First-principles data

Task: estimate the DFT-r2SCAN result for YPd2Si (space group #194).
Answer: unit-cell edge length a 4.265 angstrom and c lattice constant 9.141 angstrom

Task: estimate the DFT-r2SCAN result for Lu substituting for Pb in rutile PbO2 (12.5% Lu-doped).
Answer: unit-cell edge length a 4.985 angstrom, c lattice constant 3.412 angstrom, mean distance between the dopant and its 6 nearest neighbours 2.192 angstrom and change in cell volume per atom 0.227 %

Task: estimate the DFT-r2SCAN result for MgScGa (space group #62).
Answer: unit-cell edge length a 6.825 angstrom, cell length b 4.260 angstrom, c lattice constant 8.257 angstrom, D_calc 3.845 g/cc, mean NN distance 2.755 angstrom and closest atom–atom distance 2.702 angstrom

Task: estimate the DFT-r2SCAN result for Pb substituting for Ir in Sr4IrO6 (space group R-3c) (1 in 4).
Answer: unit-cell edge length a 9.831 angstrom, c lattice constant 11.91 angstrom, mean distance between the dopant and its 6 nearest neighbours 2.195 angstrom and change in cell volume per atom 2.185 %

Q: What does DFT-r2SCAN give for As substituting for Te (site 4 of 4) in HgZn7S4Te4 (space group P3m1) (1 in 12)?
A: The unit-cell edge length a is 4.070 angstrom, the c lattice constant is 27.16 angstrom, the mean distance between the dopant and its 4 nearest neighbours is 2.382 angstrom and the change in cell volume per atom is -1.384 %.

Q: What does DFT-r2SCAN give for In4P3As (space group #25)?
A: The unit-cell edge length a is 4.213 angstrom, the cell length b is 8.429 angstrom and the c lattice constant is 5.950 angstrom.

Task: estimate the DFT-r2SCAN result for In5AsSb4 (space group #44).
Answer: unit-cell edge length a 4.583 angstrom, cell length b 22.88 angstrom, c lattice constant 6.448 angstrom, D_calc 5.579 g/cc, mean NN distance 2.765 angstrom and closest atom–atom distance 2.660 angstrom

Q: What does DFT-r2SCAN give for Ge substituting for Ga (site 2 of 4) in Ga4AlP3Sb2 (space group #8) (substituted fraction x = 1/12)?
A: The unit-cell edge length a is 13.54 angstrom, the cell length b is 4.045 angstrom, the c lattice constant is 9.945 angstrom, the mean distance between the dopant and its 4 nearest neighbours is 2.553 angstrom and the change in cell volume per atom is 0.497 %.

Task: estimate the DFT-r2SCAN result for MgLaGa2Al (space group I-4m2).
Answer: unit-cell edge length a 4.358 angstrom, c lattice constant 11.26 angstrom, D_calc 5.121 g/cc, mean NN distance 2.737 angstrom and closest atom–atom distance 2.496 angstrom

Q: What does DFT-PBEsol give for Zn substituting for Sc in rock-salt ScS (space group Fm-3m) (1 in 16)?
A: The unit-cell edge length a is 5.149 angstrom, the mean distance between the dopant and its 6 nearest neighbours is 2.515 angstrom and the change in cell volume per atom is 0.125 %.

Task: estimate the DFT-r2SCAN result for Pb substituting for vanadium in VCo3 (space group #221) (substituted fraction x = 1/8).
Answer: unit-cell edge length a 3.509 angstrom, mean distance between the dopant and its 12 nearest neighbours 2.582 angstrom and change in cell volume per atom 2.891 %

Q: What does DFT-r2SCAN give for Cd5ZnS5Te (space group #8)?
A: The unit-cell edge length a is 15.47 angstrom, the cell length b is 4.172 angstrom and the c lattice constant is 9.945 angstrom.